First-principles data

formula  symmetry  case  method  remark  result
rutile (TiO2)  -  +1.5% uniaxial deformation along [001]  GGA-PBEsol  -  energy relative to the unstrained cell 2.728 meV/atom; uniaxial stress, positive in tension 5.562 GPa
CdCl2  -  sheet, +1% biaxial strain in its plane  GGA-PBEsol  -  energy relative to the unstrained cell 1.060 meV/atom; mean in-plane stress, positive in tension 0.396 N/m
Ni4SiGe3  #6  -1% uniaxial deformation along [010]  GGA-PBEsol  doubtful  energy relative to the unstrained cell 0.278 meV/atom
Pt2GeSi  #26  biaxially strained by -3% in the (001) plane  MACE-MPA-0 (machine-learned potential)  -  energy relative to the unstrained cell 20.37 meV/atom; mean in-plane stress, positive in tension -6.822 GPa